Calculations on NiO(OH) [Cm] with r²SCAN+U yield a compression modulus of 111 GPa. With r²SCAN+U, we obtain for AuHfO5Ti [P2/m] an atomic volume of 12.7 Å3/atom. With r2SCAN, we obtain for LaNbSn2 [Cmcm] an atomic volume of 27.3 Å3/atom. Calculations on FMg2Se4V [C2/m] with r²SCAN+rVV10 yield an atomic volume of 20.1 Å3/atom. Calculations on C3CrO6 [Pnnn] with r²SCAN+U+rVV10 yield a magnetization M of 0.00 μ_B/atom. Calculations on CuRu2Sn [Pma2] with r2SCAN yield a D_calc of 10.91 g/cc, an E_hull (compound itself excluded from the hull) of 87 meV/atom, a cohesive energy (E_coh) of 4.91 eV/atom and a total density of states (TDOS) at E_F of 0.44 per eV per atom. Calculations on Ba3LaGaIr2O12 [R3m] with r2SCAN yield a D_calc of 8.03 g/cc, an E_hull (compound itself excluded from the hull) of 59 meV/atom and a cohesive energy (E_coh) of 5.35 eV/atom. Calculations on SrO (strontium oxide) [P63/mmc] with diffusion Monte Carlo on cohesion (with LDA's fixed nodes) yield an E_coh (DMC) of 5.09 eV/atom. Measurements on SrO (cubic, Fm-3m) find a cohesive energy of 5.2008 eV per atom (0 K).